Simulation summary

polar orthorhombic (Pca21) Hf0.5Zr0.5O2 with Sn on 6.25% of the cation sites and uncompensated vacancies on 1.56% of the O sites (stress-free, one quasi-random Hf15Zr15Sn2O63 cell, uniform polarization reversal with oxygen crossing the cation planes, through Pbcm) was studied in DFT (LDA) (remark: the same calculation in r2SCAN+rVV10 missed its lab check; real films switch at far lower fields), where its intrinsic coercive field from the maximum slope of the switching path, forward equals 14.6 MV/cm and its homogeneous-switching coercive field from the path's steepest slope, backward equals 15.2 MV/cm. Within rev-vdW-DF2, vanadium on Mo's site in free-standing monolayer MoS2 (2H) under 2% biaxial compression (remark: such values missed their lab check) is found to have a trap level E_t − E_v (+1/0) of -0.26 eV, a trap depth E_c − E_t (+1/0) of 2.07 eV, an ε(+1/0) − E_vac of -6.33 eV, a trap level E_t − E_v (0/−1) of 0.51 eV, a trap depth E_c − E_t (0/−1) of 1.30 eV and an ε(0/-1) − E_vac of -5.56 eV. Within r2SCAN ΔSCF on r2SCAN+rVV10 geometries, a surface O atom (bonded to 2 H and Hf; donating an H bond to F; 0.4 Å above the adsorbate-free surface's top heavy atom) beside intact adsorbed MoF6 on amorphous HfO2 with a surface OH density of 6.7 nm⁻² (coverage 0.84 per nm²) (remark: its lab check passed, but had no case like this; one small patch, and a learned potential made the glass; partly dissociated, with a bond stretched by over 18%; a bond of the surface opens) is found to have an O 1s binding energy (referenced to the vacuum level of the adsorbate-free surface, calibrated to one measured line) of 538.80 eV, an oxygen 1s core-electron binding energy shift (ΔCEBE) from the same level in the substrate of 4.45 eV, an O 1s initial-state shift vs. the substrate line of 2.32 eV and a final-state contribution to the O 1s core-level shift relative to the substrate peak of 2.13 eV. Within DFT (r2SCAN), an In atom (with a share of the trapped electrons; neighbours O at 2.17, 2.22, 2.35 and 2.37 Å; nearest metal Ga at 2.65 Å; 4.55 Å from the defect) at interstitial H (charge -1; as a hydroxyl; nearest metals Ga at 2.3 Å, Zn at 2.3 Å, In at 2.6 Å, Ga at 2.8 Å and Ga at 3.0 Å) in amorphous multicomponent oxide with In, Ga and Zn cations in a mole ratio of 1:2:1 (remark: a learned potential made the glass; it may ionize in a larger cell; metals trap two of the electrons, and in HSE06 such forms are almost never as stable as charge +1) is found to have a gain ΔN_s in sphere-integrated s-state occupation, referenced to the same atom in the defect-free system of 0.27. the reaction RuO(cymene)* → RuO* + cymene* on Ru(10-15) (cymene: p-cymene) was studied in harmonic transition-state theory on optB88-vdW//rev-vdW-DF2 (remark: the same calculation in rev-vdW-DF2 missed its lab check on barriers; the path may not begin at the reactant's pose), where its log₁₀(k_−1/s⁻¹), reverse step, per site with θ = 1 for each reacting adsorbate, T = 300 °C equals 8.9. Within LAK on r2SCAN geometries, an O atom (bonded to 3 In and 1 Ga at 1.92 to 2.47 Å) in low-density a-InGaZnO4 (ρ = 5.24 g/cm³) (defect-free, quenched sample 6) (remark: such values missed their lab check; a learned potential made the glass) is found to have a NQCC C_Q for ¹⁷O of 3.49 MHz. Within LC-ωPBE-D3(BJ)/SMD//B3LYP-D4, the aqueous cleavage of the Si-O bond of Si(OH)3-OH by HO2⁻ (keeping its O-O bond) (3 further explicit waters, etchant at 1 mol/L, associative path) (remark: this method missed its lab check; the change with temperature is unreliable) is found to have a log10 of the Eyring rate constant per bond (s⁻¹) at 80 °C and 1 M etchant of 3.6. Within hybrid DFT (HSE06), a P atom (bonded to 3 In at 2.51 to 2.54 Å; 2.0 Å into the InP from the interface) in a stack of overlayer of HfO2 on (001)-oriented InP terminated by indium atoms (remark: one small model of the interface) is found to have a ground-state P partial charge from intrinsic atomic orbitals of -0.38 e.